Computed values

A (11-20) slab of IrB3 (P-6m2, no. 187) (4.4 Å film) was studied in DFT-PBEsol, where its workfunction equals 5.37 eV.

A (110) film of YbIr (about 12 Å thick, with Ag for the outermost Ir) was studied in MS-B86bl, where its workfunction equals 3.15 eV.

A (110) slab of Ag8Y (I4/mmm, no. 139) (12.4 Å film) was studied in rev-vdW-DF2, where its workfunction equals 4.40 eV.

A (001) slab of Cu4MgP2 (about 9 Å thick (on the ordered crystal's own axes), with Cd for the outermost Mg) was studied in DFT-HSE06, where its workfunction equals 4.95 eV.

Within r2SCAN+rVV10, a (110) slab of PtFe4 (I4/m, no. 87) (13.8 Å film) is found to have a workfunction of 3.82 eV.

Within MS-B86bl, a (100) slab of Pt4Rh4Mo (I4/mmm, no. 139) (8.2 Å film) is found to have a workfunction of 5.03 eV.

A (10-10) slab of In3CuCa3Si2 (P-62m, no. 189) (18.7 Å film) was studied in DFT (LDA), where its workfunction equals 3.27 eV.

The (100) surface of FePtCu2 (I-4m2) (7.4 Å film) was studied in DFT-r2SCAN, where its workfunction equals 4.74 eV.

Within DFT-PBEsol, a (001) slab of Zn2La4O (I4/mmm, no. 139) (14.6 Å film) is found to have a workfunction of 2.33 eV.

Within DFT-HSE06, a (010) slab of Ga2IrO6 (about 10 Å thick (on the ordered crystal's own axes)) is found to have a workfunction of 7.49 eV.

A (010) slab of AlPd2Sr (Pmmn, no. 59) (6.9 Å film) was studied in DFT-HSE06, where its workfunction equals 3.44 eV.

A (11-20) slab of Al3Pt2 (P-3m1, no. 164) (6.3 Å film) was studied in DFT-PBEsol, where its workfunction equals 4.74 eV.